First-principles data

With HSE06, we obtain for the (100) surface of Zn6S5Te (C2) (17.4 Å film) a calculated band gap of 2.85 eV.
Calculations on an isolated sheet of Ni₅AsTe₂ (I4/mmm, no. 139) (1L) with HSE06+D3(BJ) yield a calculated band gap of 0.00 eV.
With r2SCAN+D3(BJ)-ATM, we obtain for the Sr-Pt-Au-Al compound SrPtAuAl₅ (Imm2, no. 44) a calculated band gap of 0.00 eV.
Calculations on a (101̄0) thin film of Ba-Sr-Ca compound Ba₇Sr₄Ca (thickness ≈ 12 Å, indices referred to the ordered cell, Rb substituted for the outermost Ba) with HSE06 yield a calculated band gap of 0.00 eV.
With HSE06, we obtain for the (11-20) surface of PtNi3Cu2Al4 (P3m1) (8.0 Å film) a calculated band gap of 0.00 eV.
Calculations on the (101) surface of Ru-Rh-Al compound RuRh₄Al₅ (P4/mmm, no. 123) (8.7-Å-thick slab) with HSE06 yield a calculated band gap of 0.00 eV.
Calculations on the (101̄1) surface of sodium barium arsenide (Na₄BaAs₂) (R3̄m, no. 166) (12.8-Å-thick slab) with r²SCAN yield a calculated band gap of 0.34 eV.
Calculations on the (100) surface of ScAlGe (C2/m) (12.3 Å film) with HSE12+SOC yield a calculated band gap of 0.00 eV.
With HSE06, we obtain for the Nb-W-Rh-Ni compound Nb₃WRh₄Ni₈ (I4/mmm, no. 139) a calculated band gap of 0.00 eV.
Calculations on the (10-10) surface of Sc3O (R-3c) (4.8 Å film) with LDA yield a calculated band gap of 0.00 eV.
Calculations on the (10-10) surface of V2Fe (P-3m1) (14.0 Å film) with HSE06 yield a calculated band gap of 0.00 eV.
Calculations on hafnium niobium carbide (Hf₅Nb₄C₆) (P1, no. 1) with SCAN+rVV10 yield a calculated band gap of 0.00 eV.
Calculations on the (112̄0) surface of titanium chromium aluminum carbide (TiCrAlC) (P6̄m2, no. 187) (7.3-Å-thick slab) with HSE06 yield a calculated band gap of 0.00 eV.
With TM, we obtain for the Ba-Pd-In compound BaPdIn (C2/m, no. 12) a calculated band gap of 0.00 eV.
Calculations on calcium yttrium lutetium oxide (CaYLuO₄) (Cmc2₁, no. 36) with HSE06 yield a calculated band gap of 4.72 eV.
With optPBE-vdW, we obtain for the Mo-Fe compound MoFe₄ (I4/m, no. 87) a calculated band gap of 0.00 eV.